Calculated properties

HSE run on monoclinic HfO2 in P21/c, Ca on Hf's site next to F on O's site, charge 0, spin 1/2, on the O site with 3 Hf at a mean 2.08 Å, about C1 symmetry, nucleus: Hf with 7 O at 2.02 to 2.34 Å, 2.04 Å from the atom with the most spin (remark: this charge is never the stable one; the isotropic part lacks core polarization) finished: principal component of A(¹⁷⁷Hf) with the smallest absolute value = -24.8 MHz, ¹⁷⁷Hf principal hyperfine coupling constant (middle by magnitude) = -26.6 MHz, largest-magnitude principal value of the ¹⁷⁷Hf hyperfine tensor = -28.9 MHz